First-principles data

DFT (r2SCAN) run on N at the Σ5 symmetric tilt GB in bcc W with boundary plane (310) and tilt axis [001], segregant areal density 1.26 nm^-2 (remark: this method missed its lab check) finished: segregation energy at the most stable site, relative to the most stable site in bulk W (negative = bound) = -2.39 eV